Computed values

- Ga5Ni4La2 (Fmmm): r2SCAN meta-GGA field gradient Vzz (La) 10.0 ×10²¹ V/m², field gradient's asymmetry (La) 0.23, quadrupole coupling size (La) 49.8 MHz, highest NQR line (La) 10.6 MHz, field gradient Vzz (Ni) -2.08 ×10²¹ V/m², field gradient's asymmetry (Ni) 0.26
- LiLa2Rh4P3 (P-4m2): r2SCAN meta-GGA field gradient Vzz (Li) 0.09 ×10²¹ V/m², field gradient's asymmetry (Li) 0.00, quadrupole coupling size (Li) 0.091 MHz, highest NQR line (Li) 0.046 MHz, field gradient Vzz (La) -6.68 ×10²¹ V/m², field gradient's asymmetry (La) 0.32
- RuWV4 (Cmmm): r2SCAN meta-GGA field gradient Vzz (W) -11.7 ×10²¹ V/m², field gradient's asymmetry (W) 0.08, field gradient Vzz (Ru) 2.34 ×10²¹ V/m², field gradient's asymmetry (Ru) 0.72, quadrupole coupling size (Ru) 26.0 MHz, highest NQR line (Ru) 7.21 MHz
- delafossite YbTlSe2: r²SCAN+rVV10 field gradient Vzz (Tl) -5.70 ×10²¹ V/m², field gradient's asymmetry (Tl) 0.12, field gradient Vzz (Se) 10.4 ×10²¹ V/m², field gradient's asymmetry (Se) 0.03
- C9H14N2O2S (P-1): r²SCAN+rVV10 field gradient Vzz (S) 20.9 ×10²¹ V/m², field gradient's asymmetry (S) 0.60, quadrupole coupling size (S) 35.1 MHz, highest NQR line (S) 18.6 MHz
- Rh2NiTa (P4/mmm): r2SCAN meta-GGA field gradient Vzz (Ta) -2.43 ×10²¹ V/m², field gradient's asymmetry (Ta) 0.00, quadrupole coupling size (Ta) 186 MHz, highest NQR line (Ta) 40.0 MHz, field gradient Vzz (Ni) -1.29 ×10²¹ V/m², field gradient's asymmetry (Ni) 0.00
- TlGeON (Pca2_1): r²SCAN+rVV10 field gradient Vzz (O) 8.49 ×10²¹ V/m², field gradient's asymmetry (O) 0.18, quadrupole coupling size (O) 5.26 MHz, highest NQR line (O) 1.57 MHz, field gradient Vzz (N) -5.56 ×10²¹ V/m², field gradient's asymmetry (N) 0.06
- RbTlH2F4 (I422): r2SCAN meta-GGA field gradient Vzz (Rb) -1.47 ×10²¹ V/m², field gradient's asymmetry (Rb) 0.00, quadrupole coupling size (Rb) 4.76 MHz, highest NQR line (Rb) 2.38 MHz, field gradient Vzz (Tl) -2.16 ×10²¹ V/m², field gradient's asymmetry (Tl) 0.00
- Cu4PdMn (C2/m): r2SCAN meta-GGA field gradient Vzz (Mn) -1.26 ×10²¹ V/m², field gradient's asymmetry (Mn) 0.24, quadrupole coupling size (Mn) 10.1 MHz, highest NQR line (Mn) 2.98 MHz, field gradient Vzz (Pd) 3.81 ×10²¹ V/m², field gradient's asymmetry (Pd) 0.62
- CuNiNb (Immm): r2SCAN meta-GGA field gradient Vzz (Nb) 6.96 ×10²¹ V/m², field gradient's asymmetry (Nb) 0.04, quadrupole coupling size (Nb) 53.9 MHz, highest NQR line (Nb) 8.98 MHz, field gradient Vzz (Ni) 1.25 ×10²¹ V/m², field gradient's asymmetry (Ni) 0.70
- Ba2Pt4AuIn3 (P-4m2): r2SCAN meta-GGA field gradient Vzz (Ba) 0.33 ×10²¹ V/m², field gradient's asymmetry (Ba) 0.61, quadrupole coupling size (Ba) 1.88 MHz, highest NQR line (Ba) 0.996 MHz
- Li4SrP2 (R-3m): r2SCAN meta-GGA field gradient Vzz (Sr) -2.29 ×10²¹ V/m², field gradient's asymmetry (Sr) 0.00, quadrupole coupling size (Sr) 16.9 MHz, highest NQR line (Sr) 2.82 MHz, field gradient Vzz (P) 1.28 ×10²¹ V/m², field gradient's asymmetry (P) 0.00
- AlPdCsF6 (Pnma): r2SCAN meta-GGA field gradient Vzz (Cs) -0.97 ×10²¹ V/m², field gradient's asymmetry (Cs) 0.15, quadrupole coupling size (Cs) 0.080 MHz, highest NQR line (Cs) 0.017 MHz, field gradient Vzz (Al) 1.25 ×10²¹ V/m², field gradient's asymmetry (Al) 0.06
- ThGe2 (Cmcm): r2SCAN meta-GGA field gradient Vzz (Th) -7.04 ×10²¹ V/m², field gradient's asymmetry (Th) 0.84, quadrupole coupling size (Th) 529 MHz, highest NQR line (Th) 144 MHz
- C16H20O2 (P-1): r²SCAN+rVV10 field gradient Vzz (O) 16.7 ×10²¹ V/m², field gradient's asymmetry (O) 0.67, quadrupole coupling size (O) 10.4 MHz, highest NQR line (O) 2.90 MHz
- MnNi3 (Cmmm): r2SCAN meta-GGA field gradient Vzz (Mn) 0.37 ×10²¹ V/m², field gradient's asymmetry (Mn) 0.38, quadrupole coupling size (Mn) 2.93 MHz, highest NQR line (Mn) 0.854 MHz
- C7H7NO3 (P-1): r²SCAN+rVV10 field gradient Vzz (N) -3.26 ×10²¹ V/m², field gradient's asymmetry (N) 0.71, quadrupole coupling size (N) 1.61 MHz, highest NQR line (N) 1.49 MHz
- La4SiBiN (Cmcm): r²SCAN+rVV10 field gradient Vzz (Si) -1.41 ×10²¹ V/m², field gradient's asymmetry (Si) 0.80, field gradient Vzz (Bi) 10.9 ×10²¹ V/m², field gradient's asymmetry (Bi) 0.16, quadrupole coupling size (Bi) 111 MHz, highest NQR line (Bi) 18.4 MHz
- La2CuSi3 (Fmmm): r2SCAN meta-GGA field gradient Vzz (Cu) 1.86 ×10²¹ V/m², field gradient's asymmetry (Cu) 0.01, quadrupole coupling size (Cu) 9.90 MHz, highest NQR line (Cu) 4.95 MHz
- Mn4YB (P6/mmm): r2SCAN meta-GGA field gradient Vzz (B) -0.40 ×10²¹ V/m², field gradient's asymmetry (B) 0.00, quadrupole coupling size (B) 0.391 MHz, highest NQR line (B) 0.195 MHz
- NiK2Te2 (Immm): r²SCAN+rVV10 field gradient Vzz (K) 1.57 ×10²¹ V/m², field gradient's asymmetry (K) 0.34, quadrupole coupling size (K) 2.29 MHz, highest NQR line (K) 1.17 MHz, field gradient Vzz (Ni) -11.9 ×10²¹ V/m², field gradient's asymmetry (Ni) 0.02
- Al2AuMg6 (P-62m): r2SCAN meta-GGA field gradient Vzz (Al) 2.46 ×10²¹ V/m², field gradient's asymmetry (Al) 0.00, quadrupole coupling size (Al) 8.73 MHz, highest NQR line (Al) 2.62 MHz
- C8H9BO5 (P-1): r²SCAN+rVV10 field gradient Vzz (B) 3.00 ×10²¹ V/m², field gradient's asymmetry (B) 0.37, quadrupole coupling size (B) 2.95 MHz, highest NQR line (B) 1.51 MHz
- Bi2RhBa (Cmcm): r²SCAN+rVV10 field gradient Vzz (Ba) -2.05 ×10²¹ V/m², field gradient's asymmetry (Ba) 0.97, quadrupole coupling size (Ba) 11.7 MHz, highest NQR line (Ba) 6.70 MHz, field gradient Vzz (Rh) 1.49 ×10²¹ V/m², field gradient's asymmetry (Rh) 0.48